DFT results

compound  symmetry  system  method  slab thickness between the outermost non-H nuclei [angstrom]  minimum interatomic distance excluding H atoms [angstrom]
(11-20) ordered Si0.5Ge0.25Sn0.25 surface  No. 156  slab thickness 4.1 Å, H-passivated  GGA-PBE  2.144  2.400
(100) ordered Sn0.5Si0.5 surface  No. 51  slab thickness 8.6 Å, H-passivated  GGA-PBE  6.722  2.370